Task: estimate the PBE result for AlAs2In3N2 (No. 35).
Answer: atomic volume 20.4 A^3/atom

Task: estimate the MACE-MPA-0 (machine-learned potential) result for O8V3W (No. 12) (remark: without LO-TO splitting).
Answer: maximum zone-center phonon frequency (no LO-TO splitting) 730 cm-1